CuInSi2O6 in R32 was studied in SevenNet-0 (machine-learned potential), where its arithmetic mean of the Voigt and Reuss shear moduli equals 105.3 GPa, its aggregate Young's modulus Y (VRH) equals 267.7 GPa, its highest Γ-point phonon frequency of the simulation cell equals 817.1 cm-1, its Poisson's ratio (Hill) equals 0.272, its longitudinal wave velocity of the polycrystalline aggregate equals 7.458 km/s and its S-wave velocity of the polycrystalline material equals 4.175 km/s. platinum(IV) sulfide (PtS2) in P63mc, No. 186 was studied in rev-vdW-DF2, where its calculated minimum direct band gap equals 0.940 eV.